Calculated properties

| Crystal | Case | Functional | Remark | Formation energy of the defect in the -1 charge state [eV] |
|---|---|---|---|---|
| F interstitial in amorphous Ga-Zn-O (Ga:Zn = 5:1) | fluoride site at q = -1, F–Ga bond lengths 2.08 and 2.13 Å, Fermi level at the CBM, referenced to ½F2 | HSE | a learned potential made the glass; not checked against measurements; one site in one model | -3.92 |